Calculated properties

tetragonal CuNiRu (space group I4mm) | SCAN | average DOS within approximately ±0.2 eV of the Fermi level: 1.128 states/eV per atom | average Fermi velocity: 3.044 10⁵ m/s
Pb3Ge5 (space group Pm) | MS2 | average DOS within approximately ±0.2 eV of the Fermi level: 0.290 states/eV per atom